free-standing (001) slab of polar orthorhombic (Pca21) Hf0.5Zr0.5O2 with 2 cation layers, polar axis c, Hf and Zr in alternate planes, with 1 × (OH⁻ added on the positive face and H⁺ added on the negative face) per 26 Å² cell by HSE06 on r2SCAN+rVV10 geometries (remark: not checked against measurements) => parent-crystal ΔE vs. bulk monoclinic (P21/c) 67.1 meV per cation
adsorbate-free W(110), surface W atom (bonded to 10 W, and to Cl of the adsorbate; level with the adsorbate-free surface's top heavy atom; one of 4 alike) beside reacted AlCl3 (split into AlCl (on W) and 2 × Cl (on W)), coverage 0.88 per nm² by r2SCAN ΔSCF on r2SCAN+rVV10 geometries (remark: its lab check passed, but had no case like this; other products may be lower) => tungsten 4f7/2 electron binding energy below the Fermi level after calibration against a single experimental peak 31.24 eV, E_B(W 4f7/2) − E_B(substrate W 4f7/2) -0.15 eV, initial-state contribution to the W 4f7/2 core-level shift relative to the substrate peak 0.01 eV, final-state contribution to the W 4f7/2 core-level shift relative to the substrate peak -0.16 eV
the reaction Mo(CO)2* → Mo(CO)* + CO* on Mo/N-terminated β-Mo2N(001) by harmonic transition-state theory on rev-vdW-DF2 (remark: this method missed its lab check on barriers; the surface itself rearranges; the saddle has no imaginary mode on a rigid slab) => base-10 logarithm of the forward reaction rate constant in s⁻¹ at 200 °C 1.6, base-10 logarithm of the forward reaction rate constant in s⁻¹ at 300 °C 3.6, base-10 logarithm of the forward reaction rate constant in s⁻¹ at 400 °C 5.0
amorphous In-Ga-Zn-O (In:Ga:Zn = 5:1:3), O atom (bonded to 4 In; 3.82 Å from the defect) at an O vacancy holding one H (charge -1; as H on metal; the missing O was bonded to 1 Ga and 2 Zn; nearest metals Zn at 2.0 Å, Zn at 2.0 Å, Ga at 2.1 Å, In at 2.6 Å and Ga at 3.3 Å) by LAK on r2SCAN geometries (remark: such values missed their lab check; a learned potential made the glass; metals trap two of the electrons, and in HSE06 such forms are almost never as stable as charge +1) => C_Q(¹⁷O) 0.96 MHz
amorphous HfO2 with 6.7 OH per nm², reaction O-H* + HfCp2Me2 → O-Hf(C5H5)Me2* + CpH (HfCp2Me2 = bis(cyclopentadienyl)dimethylhafnium) at a full inhibitor layer of butanethiol (bound by BuSH + OH* → C4H9S* + H2O; 3.3 per nm²), 1.19 nm² cell by r2SCAN+rVV10 (remark: a surface atom is drawn up, over an unknown barrier; an unconfirmed saddle; one patch of a glass that a learned potential made) => interatomic distance between the reacting hydrogen and carbon atoms at the transition state 1.36 angstrom, interatomic distance between the reacting hafnium and oxygen atoms at the transition state 2.04 angstrom, interatomic distance between the reacting oxygen and hydrogen atoms at the transition state 1.30 angstrom, d(Hf–C)_TS, shortest of 5 reacting pairs 2.92 angstrom, d(Hf–C)_TS, longest of 5 reacting pairs 3.71 angstrom
a-In-Ga-O (cation ratio In:Ga = 1:1), O atom (bonded to 2 In and 1 Ga; 2.85 Å from the defect) at an O vacancy (charge +2; the missing O was bonded to 2 In and 1 Ga; nearest metals In at 2.2 Å, In at 2.4 Å, Ga at 2.8 Å, Ga at 3.1 Å and Ga at 3.4 Å) by DFT (r2SCAN) (remark: not checked against measurements; a learned potential made the glass; includes a lasting rearrangement of the glass; without the cell's charged background, about 0.2 eV higher per unit of positive charge; with the core hole its sign may differ) => initial-state contribution to the O 1s binding energy shift from the average over O atoms in the defect-free film -0.09 eV, change in the atom's initial-state O 1s binding energy on introducing the defect 0.20 eV
Ba (Cmcm), r2SCAN structure, axes a < c < b by PBEsol + Boltzmann transport with a constant relaxation time (remark: the same calculation in r2SCAN missed its lab check on Hall coefficients for a constant mean free path; the structure isn't fully relaxed; the lattice has imaginary phonons at 295 K in one or more functionals) => low-field ordinary Hall constant at 295 K for a field applied along the a direction (positive if hole-like) 6.26 ×10⁻¹⁰ m³/C, weak-field ordinary Hall coefficient at 295 K with the magnetic field along the b axis 11.4 ×10⁻¹⁰ m³/C, 295 K low-field ordinary Hall coefficient (B along c, electrons negative, holes positive) 36.9 ×10⁻¹⁰ m³/C, directional mean of the ordinary Hall coefficient for ω_cτ ≪ 1 at 295 K (R_H < 0 for electrons) 18.2 ×10⁻¹⁰ m³/C
a-In-Ga-O (cation ratio In:Ga = 1:2), O atom (bonded to 1 In and 2 Ga; 3.14 Å from the defect) at an O vacancy (charge 0; the missing O was bonded to 4 Ga; nearest metals Ga at 1.8 Å, Ga at 2.1 Å, Ga at 2.3 Å, Ga at 2.3 Å and Ga at 3.2 Å) by DFT (r2SCAN) (remark: not checked against measurements; a learned potential made the glass; with the core hole its sign may differ) => initial-state contribution to the O 1s binding energy shift from the average over O atoms in the defect-free film 0.72 eV, change in the atom's initial-state O 1s binding energy on introducing the defect 0.10 eV
Ag (Fm-3m), Co on Ag's site by DFT-PBEsol => m_loc (solute) 1.7 μB, total magnetization change on defect formation 1.4 μB
amorphous In-Ga-Zn-O (In:Ga:Zn = 1:1:2), Zn atom (neighbours O at 1.90, 2.03 and 2.03 Å; H at 1.68 Å; nearest metal In at 2.84 Å; 1.68 Å from the defect) at interstitial H (charge -1; as H on metal; nearest metals Zn at 1.7 Å, In at 2.0 Å, Zn at 2.5 Å, Ga at 3.1 Å and Zn at 3.1 Å) by HSE06 on r2SCAN geometries (remark: such values missed their lab check; a learned potential made the glass; usually not the lowest form at this charge) => QCC C_Q for Zn-67 -20.6 MHz, asymmetry parameter of the nuclear quadrupole interaction 0.26
dissociation of gas-phase PtOBr⁺ into PtBr⁺ and O by ωB97M-V//ωB97X-D3(BJ) (remark: not checked against measurements; unsure, as CCSD(T) disagrees) => reaction energy for dissociation at 0 K 2.65 eV
Σ29 (423)[11-2] symmetric tilt grain boundary in diamond-cubic Si by DFT (r2SCAN) => distance of closest approach between Si atoms 2.28 angstrom
a-Ga-Zn-O (cation ratio Ga:Zn = 1:5), Ga atom (neighbours O at 1.80, 1.83 and 1.84 Å; nearest metal Zn at 2.88 Å; 1.89 Å from the defect) at an O vacancy (charge +1; the missing O was bonded to 2 Ga and 1 Zn; nearest metals Ga at 1.6 Å, Ga at 1.9 Å, Zn at 2.2 Å, Zn at 3.0 Å and Zn at 3.4 Å) by HSE06 on r2SCAN geometries (remark: a learned potential made the glass; the structure isn't a minimum in HSE06; this form is never the stable one in HSE06) => atomic s spin population ρ_s in the PAW sphere 0.015 electrons, α minus β p-electron population in the atom's PAW sphere 0.041 electrons, local d spin magnetization in the PAW sphere 0.014 electrons
gaseous Mo(NtBu)F⁻, triplet, anion of: (tert-butylimido)fluoromolybdenum by ωB97X-D3(BJ) => d(Mo–N) 1.737 angstrom, d(Mo–F) 1.971 angstrom, F–Mo–N angle 177 degrees
TaN(001)/a-HfO2/TaN(001) stack with 4.8 extra O atoms per nm², mean line of the regular N atoms inside the electrode in a stack by r2SCAN ΔSCF (remark: one small model of the interface; the stack has a lower, rebuilt form) => N 1s CEBE (zero at E_F, scale calibrated to one measured line) 398.02 eV
Σ27 (552)[1-10] symmetric tilt grain boundary in CsCl-type IrAl by DFT (r2SCAN) (remark: a lower structure may exist) => minimum Al-Al internuclear distance 2.78 angstrom, d_min(Al-Ir) 2.32 angstrom, minimum Ir-Ir internuclear distance 2.73 angstrom